Calculated properties

| formula | system | functional | remark | quadrupole coupling C_Q of ¹¹⁵In [MHz] |
|---|---|---|---|---|
| amorphous InGaZnO<sub>4</sub> generated with a cooling rate of 270 K/ps | In atom (bonded to 5 O and 1 H; to 6 O without the defect; 2.13 Å from the defect) at an O vacancy holding one H (charge +1; as H on metal; the missing O was bonded to 1 In, 1 Ga and 1 Zn; nearest metals Ga at 1.8 Å, Zn at 1.9 Å, In at 2.2 Å, Zn at 3.2 Å and Ga at 3.2 Å) | LAK on r2SCAN geometries | such values missed their lab check, which had only other elements; a learned potential made the glass | 204 |